First-principles data

rev-vdW-DF2 predicts that the Si2H6* → SiH3SiH2* + H* step on Ni/Si-terminated NiSi(111) carrying 1.3 preadsorbed N,N'-diisopropylacetamidinate (iPr-amd) ligands per nm² (1.54 nm² cell, iPr-amd: N,N'-diisopropylacetamidinate) (remark: not checked against measurements; an adsorbed state may be short-lived) has a reaction energy (each species adsorbed separately) of -1.29 eV.
r2SCAN+rVV10 gives rock salt GaN with Sr on 4.17% of the cation sites and Hf on 4.17% of the cation sites (stress-free, one quasi-random Ga44Sr2Hf2N48 cell) a mean Bader charge of Ga of 1.73 e, a mean Bader charge of Hf of 2.46 e, a mean Bader charge of Sr of 1.42 e and a mean Bader charge of N of -1.74 e.
RPBE gives diffusion of Hf along the fcc Rh Σ5 (210)[001] symmetric tilt GB (remark: the same calculation in r2SCAN missed its lab check) an energy of the substitutional Hf above the most stable state of Hf there of 0.00 eV, an energy of the pair of substitutional Hf and a vacancy on Rh sites above the most stable state of Hf there of 0.32 eV and an energy of the Hf interstitial or interstitialcy above the most stable state of Hf there of 0.91 eV.
B3LYP-D4/C-PCM predicts that the second transition state in the aqueous cleavage of the Si-N bond of Si(NHSiH3)2(NH2)-NHSiH3 (a cluster model of silicon nitride) by two HF (3 further explicit waters, etchant at 1 mol/L, its parts already together, associative path; at this point: 2 H transfers) has a Si-N distance (bond to the leaving group) of 1.799 Å and a magnitude of the imaginary frequency of 690 cm-1.
ωB97X-D3(BJ) predicts that the gas-phase abstraction RhH(CO)4 + F → Rh(CO)4 + HF has a Hirshfeld charge on the Rh in the first product of 0.12 e, a F-H distance (new bond in the second product) of 0.93 Å, a F-H Mayer bond order (new bond in the second product) of 0.97 and a Hirshfeld charge on the F in the second product of -0.22 e.
HSE06 band edges on the r2SCAN+rVV10 line-up gives a shorted capacitor of polar (Pca21) Hf0.5Zr0.5O2 (001) between RuAl(110) electrodes (8 cation planes thick, ordered alloy, CsCl-type RuAl strained to fit the film, abrupt single-domain model, polarization counted from cubic fluorite, with 1/2 O added and 1/2 H added for each outermost cation at its top interface, polarized away from the top interface) (remark: this method missed its lab check) an electron barrier (interface that the polarization points away from) of 2.04 eV, an electron barrier (interface that the polarization points toward) of 2.13 eV, a hole barrier (interface that the polarization points away from) of 3.73 eV and a hole barrier (interface that the polarization points toward) of 3.64 eV.
r2SCAN+rVV10 predicts that HBr-covered rutile SnO2(110) (4.7 HBr/nm², initially bare) (surface area of 1.29 nm² per cell) (remark: sensitive to the slab's thickness) has a mean Bader charge (added Br bonded to 1 Sn) of -0.50 e and a mean Br-Sn bond length (added Br bonded to 1 Sn) of 2.584 Å.
HSE06 ΔSCF on r2SCAN geometries predicts that an O atom (neighbours Zn at 1.88 Å (which has 4 O), In at 2.10 Å (5 O), In at 2.14 Å (6 O); 2.38 Å from the defect) at an O vacancy with one H 3.4 Å away (charge -1; as H on metal; the missing O was bonded to 2 In, 1 Ga and 1 Zn; the metals nearest to the vacant site are In at 1.9 Å, In at 1.9 Å, In at 2.5 Å, Zn at 2.5 Å and Ga at 3.3 Å) in amorphous In-Ga-Zn oxide (In:Ga:Zn = 3:1:1) (remark: not checked against measurements; a learned potential made the glass; metals trap two of the electrons, and in HSE06 such forms are almost never as stable as charge +1; without the cell's charged background, about 0.2 eV higher per unit of positive charge) has a core-level O 1s binding-energy shift (relative to its element's mean in the defect-free film) of -1.56 eV.
r2SCAN+rVV10 predicts that W_Hf near the a-HfO2/monolayer WSe2 interface (within a-HfO2, 5.9 Å beyond interface 1, first shell of 7 O) (remark: one site in one model; the same calculation in HSE06 missed its lab check) has an effective correlation energy U (charge +1) of 0.25 eV.
DD-r2SCAN gives the V_Ga–P_N complex in wurtzite gallium(III) nitride (net magnetization 1 μB (q = -2), 0 μB (q = -3)) (remark: the same atoms are lower as another defect; such barriers missed their lab check, and real ones can be far lower) a classical capture barrier from the configuration-coordinate curves (electron capture at charge -2) of 0.00 eV and a Marcus capture barrier (electron capture at charge -2) of 0.01 eV.
r2SCAN ΔSCF on HSE06 geometries gives an In atom (bonded to 5 O at 2.07 to 2.33 Å; 2.9 Å from the defect's centre; 2.2 Å into the amorphous InGa3Zn2O8 from the interface) at a Ga vacancy with added 2 H (charge -1; 2.9 Å into the amorphous InGa3Zn2O8 from the interface) in a stack of a-HfO2-coated a-InGa3Zn2O8 (remark: atoms' shifts narrowly missed their lab check; one small model of the interface; includes a wider rearrangement of the stack) a core-level In 3d binding-energy shift (relative to the same atom without the defect) of -0.07 eV.
RPBE gives manganese segregated at the Rh(111)∥N-terminated wz-AlN(000-1) coincidence interface (solute coverage 1 atom per 0.75 nm², 4:3 coincidence cell, 30° rotation, AlN strained -0.1% and -0.1%) (remark: the same calculation in r2SCAN missed its lab check; an idealized interface, with no sites tried inside the AlN) a Rice-Wang change in the work of separation per solute atom (negative if embrittling) (solute on the Rh fracture surface) of 0.33 eV.